We ran vdW-DF-cx on the magnesium cobalt rhodium silicide Mg2CoRhSi (space group Pmc2_1) (remark: doubtful: it includes the strain energy of another functional's geometry) and found that its excess enthalpy over a mechanical mixture of P4/mbm Mg2Co2Si and P4/mbm Mg2Rh2Si is -0.327 meV/atom.
When cubic HfCs2Br6 (1 1 1) (12.4 Å film) is calculated with HSE, the γ_surf is 0.0 J m⁻².